First-principles data

lithium thiogallate (LiGaS₂) [P2₁, monoclinic] by PET-OMAD-S+D3(BJ) (machine-learned potential) -> shear modulus (Hill average) 19.73 GPa, Young's modulus (Hill average) 51.89 GPa, highest zone-centre vibration of the computed cell 457.8 cm⁻¹, energy relative to the Pna21 order 47.00 meV/atom, Poisson's ratio (Hill average) 0.315, longitudinal speed of sound in a polycrystal 4.886 km/s
SiGe₉ [Imm2, orthorhombic] by r2SCAN meta-GGA -> volume 22.5 Å³ per atom
Bi2S3 [R-3m], -1.5% biaxial strain in the (0001) plane by DFT-LDA -> calculated smallest direct gap 0.693 eV [experiment: Bi2S3 (Pnma): smallest direct gap = 1.7 eV (electrodeposited film)]
MnFe₇B₄ [Cmm2, orthorhombic] by DFT (PBEsol) (remark: doubtful) -> net moment 0.98 μB per atom